DFT results

## adsorbate-free Co(0001), surface Co atom (bonded to 9 Co, and to C and W of the adsorbate; level with the adsorbate-free surface's top heavy atom; one of 2 alike) beside reacted W(CO)6 (split into C5O5W (on Co) and CO (on Co)), adsorbed at a surface density of 1.19 × 10¹⁴ per cm²
r2SCAN+rVV10 results
remark: other products may be lower
d_min(Co–Co): 2.39 Å
longest Co–Co bond length: 2.58 Å
Co–C bond length to the adsorbate: 1.95 Å
Co–W bond length to the adsorbate: 2.52 Å